Calculated properties

We ran r2SCAN+rVV10 on a Cl atom (bonded to Ti of the surface) of reacted MoO2Cl2 (split into ClMoO2 (on Si and Ti) and Cl (on Ti)) on clean C54-TiSi2(001) (surface concentration Γ = 0.64 nm⁻²) (remark: the thin slab distorts; the surface is metastable, as it has a lower form; other products may be lower) and found that its interatomic distance of the Cl-Ti bond (adsorbate to substrate) is 2.28 Å and its height above the topmost non-hydrogen atom of the adsorbate-free surface is 2.4 Å. We ran r2SCAN+rVV10 on a Cl atom (in Cl3Ti; bonded to Ti) of the adsorbed product of the step TiCl4 → TiCl3* + Cl* on Mo(110)-(2×1)-O (θ = 1/2, 3-fold hollow sites) (surface concentration Γ = 0.89 nm⁻²) (remark: the product may have lower forms) and found that its bonded Cl–Ti distance is 2.21 Å and its height above the topmost non-hydrogen atom of the adsorbate-free surface is 3.3 Å. We ran r2SCAN+rVV10 on a Cl atom (bonded to Ti of the surface) of adsorbed atomic Cl on TiN(111), with a full layer of O in the places of the next N, and H on one O in three (coverage 1.08 per nm²) (remark: an idealized termination; a bond of the surface opens) and found that its interatomic distance of the Cl-Ti bond (adsorbate to substrate) is 2.22 Å and its height above the topmost non-hydrogen atom of the adsorbate-free surface is 2.8 Å. When a Cl atom (bonded to Ti, and to Ga of the surface) of intact adsorbed TiCl4 on clean a-InGaZnO4 slab (surface concentration Γ = 0.86 nm⁻²) is calculated with r2SCAN+rVV10 (remark: one small patch, and a learned potential made the glass), the bonded Cl–Ti distance is 2.33 Å, the interatomic distance of the Cl-Ga bond (adsorbate to substrate) is 2.54 Å and the height above the topmost non-hydrogen atom of the adsorbate-free surface is 0.4 Å.